Te$_{2}$TiO$_{6}$ (space group P2$_{1}$/c)
functional: DFT-PBEsol
heat of formation: -1.76 eV/atom

ordered Ge$_{0.75}$Si$_{0.25}$O$_{2}$ (space group P2/m), -1% equibiaxial strain in (100)
functional: PW91
electron band mass: 0.27 mₑ